First-principles data

formula & case & theory & distance from the Ag atom to its nearest neighbour, O (charge +6) [Å] & displacement of the Ag atom from the lattice site (charge +6) [Å] & distance from the Ag atom to its nearest neighbour, O (charge +5) [Å] & displacement of the Ag atom from the lattice site (charge +5) [Å] & distance from the Ag atom to its nearest neighbour, O (charge +3) [Å] & displacement of the Ag atom from the lattice site (charge +3) [Å] \\
\hline
ζ-Nb$_{2}$O$_{5}$ & $\mathrm{Ag_{Nb}}$ & r²SCAN & 1.96 & 0.12 & 1.98 & 0.19 & 1.97 & 0.29 \\